DFT results

Task: estimate the LAK on r2SCAN geometries result for Be-doped 4H-SiC (P6₃mc, 1.3×10²¹ cm⁻³, 2.78% of C sites substituted) (periodic array of neutral dopants, site beside 4 Si (quasi-cubic), at the undoped r2SCAN lattice, site symmetry 3m, no spin-orbit coupling) (remark: not checked against measurements; another form is close in energy, and other methods may prefer it).
Answer: magnetic moment per dopant atom 2 μ_B, on-site magnetic moment of beryllium 0.42 μ_B and local magnetic moment on the neighbors of Be 0.41 μ_B